DFT-HSE06 gives zinc-blende lead monoselenide a calculated band gap of 1.07 eV. In the lab, PbSe (halite, Fm-3m) shows a band gap of 0.27 eV.

WC predicts that Cd<sub>2</sub>PCl<sub>2</sub> (space group C2/m, No. 12) has a calculated band gap of 1.96 eV.

HSEsol predicts that VIr (space group P2<sub>1</sub>/m, No. 11) has a calculated band gap of 0.00 eV.

AM05 predicts that PdPbF6 (space group R-3) (+2% biaxial strain in the (0001) plane) has a calculated band gap of 1.57 eV.

DFT (LDA) predicts that Ta<sub>5</sub>Rh (space group P4/mmm, No. 123) (+1% biaxial strain in the (001) plane) has a calculated band gap of 0.00 eV.

DFT-r2SCAN predicts that LaZrCo2Si2 (space group P-3m1) (-2% biaxial strain in the (0001) plane) has a calculated band gap of 0.00 eV.

CAM-B3LYP predicts that indium orthoniobate (space group P2/c, No. 13) (+1.5% shear strain between [100] and [010]) has a calculated band gap of 8.07 eV.

HSEsol predicts that ZnYPd<sub>2</sub> (space group P4/mmm, No. 123) has a calculated band gap of 0.00 eV.

DFT-HSE06 predicts that SiGe (space group I212121) has a calculated band gap of 0.97 eV. As measured, Si0.5Ge0.5 (alloy, amorphous) has an optical gap of 1.43 eV (film, hydrogenated a-Si,Ge:H, about 50 at.% Ge, magnetron sputtered, Tauc plot).

DFT-HSE06 predicts that BeCu<sub>2</sub>SnTe<sub>4</sub> (space group I-42m, No. 121) (remark: doubtful) has a calculated band gap of 0.49 eV.

DFT-HSE06 predicts that CsAcSe<sub>2</sub> (space group R-3m, No. 166) has a calculated band gap of 3.21 eV.

DFT-HSE06 gives MoSbF<sub>6</sub> (space group R-3, No. 148) (remark: doubtful: it relaxed to a cell whose proportions differ from the given one's by over 8%) a calculated band gap of 3.61 eV.